Computed values

Compound & Space group & System & Theory & Remark & Result \\
\hline
tetragonal hafnium oxide & - & Si_Hf & DFT-r2SCAN & this charge state isn't settled & QTAIM charge of the Si atom with the defect in the +4 charge state 3.29 e; QTAIM charge of the Si atom with the defect in the 0 charge state 3.30 e; QTAIM charge of the Si atom with the defect in the -2 charge state 3.29 e \\
α-cristobalite SiO2(101) with an F coverage of 4.9 nm⁻² & - & top Si atom (originally bonded to 3 O and 1 F) carrying 1 acnac (the surface has 1 F fewer; acnac = 4-iminopent-2-en-2-olate), 1.63 nm² cell & r2SCAN+rVV10 & - & atomic charge of Si from Bader analysis 3.35 e; summed ligand Bader charge -0.77 e; displacement of the Si atom away from the surface 0.25 Å; minimum Si-surface bond length 1.64 Å; number of surface atoms still bonded to the Si atom 3 \\
zinc-blende ZnSe & - & Si_Se & DFT-r2SCAN & this charge state isn't settled & QTAIM charge of the Si atom with the defect in the +1 charge state -0.03 e; QTAIM charge of the Si atom with the defect in the 0 charge state -0.21 e \\
cristobalite-like GeSe2 & I-42d & Si on Ge's site & r2SCAN+rVV10 & this charge state isn't settled & QTAIM charge of the Si atom with the defect in the -2 charge state 2.22 e \\
wurtzite BeO & P63mc & interstitial Si & DFT-r2SCAN & - & QTAIM charge of the Si atom with the defect in the +4 charge state 3.34 e; QTAIM charge of the Si atom with the defect in the +2 charge state 1.77 e; QTAIM charge of the Si atom with the defect in the 0 charge state 0.10 e; QTAIM charge of the Si atom with the defect in the -1 charge state -0.52 e; QTAIM charge of the Si atom with the defect in the -2 charge state -1.28 e; QTAIM charge of the Si atom with the defect in the -4 charge state -2.93 e \\
w-indium nitride & - & Si_N & DFT-r2SCAN & - & QTAIM charge of the Si atom with the defect in the +4 charge state 2.42 e \\
hexagonal germanium dioxide & - & Si_i & DFT-r2SCAN & this charge state isn't settled & QTAIM charge of the Si atom with the defect in the 0 charge state 3.03 e \\
monoclinic As2Se3 & P21/c & interstitial Si & r2SCAN+rVV10 & - & QTAIM charge of the Si atom with the defect in the +2 charge state 1.92 e; QTAIM charge of the Si atom with the defect in the 0 charge state 1.93 e \\
zinc-blende indium arsenide & - & Si_In & r2SCAN+rVV10 & - & QTAIM charge of the Si atom with the defect in the +1 charge state 1.06 e \\
diamond-cubic germanium & - & Si_Ge & DFT-r2SCAN & - & QTAIM charge of the Si atom with the defect in the 0 charge state 0.31 e \\
rhombohedral aluminum fluoride & - & Si_F & DFT-r2SCAN & - & QTAIM charge of the Si atom with the defect in the -3 charge state -2.48 e \\
zinc-blende AlP & F-43m & Si on P's site & DFT-r2SCAN & this charge state isn't settled & QTAIM charge of the Si atom with the defect in the +1 charge state -1.84 e \\
β-Si3N4(0001) with 6.0 F and 6.0 NH per nm² & - & top Si atom (originally bonded to 3 N and 1 F), 1.50 nm² cell & r2SCAN+rVV10 & - & atomic charge of Si from Bader analysis 3.27 e; minimum Si-surface bond length 1.69 Å \\
ordered In0.125Al0.875N & Cm & Si_N, an ordered alloy, on the 2a site with 4 Al neighbours at a mean 1.94 Å & DFT-r2SCAN & - & QTAIM charge of the Si atom with the defect in the +5 charge state 1.67 e; QTAIM charge of the Si atom with the defect in the +1 charge state -1.64 e; QTAIM charge of the Si atom with the defect in the 0 charge state -2.21 e; QTAIM charge of the Si atom with the defect in the -1 charge state -2.76 e \\
trigonal Te & P3121 & interstitial Si & r2SCAN+rVV10 & - & QTAIM charge of the Si atom with the defect in the +2 charge state 0.58 e; QTAIM charge of the Si atom with the defect in the +1 charge state 0.76 e; QTAIM charge of the Si atom with the defect in the 0 charge state 0.65 e \\
Si replacing Ti in the TiN(001)/m-HfO2(010)/TiN(001) stack with 3.7 additional O per square nanometre & - & in the electrode's outer plane at interface 1, at a site bonded to 5 N + 1 O, 9.4×10¹³ per cm² & DFT-HSE06 & one site in one model & net atomic charge of Si from Bader analysis 3.11 e \\